First-principles data

zinc-blende SiC, Cd on the Si site (Cd_Si), q = -2, defect density 1×10²⁰ cm⁻³, without phonon-carrier scattering by r²SCAN + T-matrix and Boltzmann transport (remark: this method missed its lab check on dopants that give free carriers; the defect's scattering is probably a little low; may not be converged in the phonon mesh) => κ_L (300 K, boundary MFP 20 nm) 30.3 W/m-K, κ_L (300 K, boundary MFP 100 nm) 66.7 W/m-K, κ_L (300 K, boundary MFP 1000 nm) 106 W/m-K
nickel (100) surface by RPBE => work function Φ 4.7 eV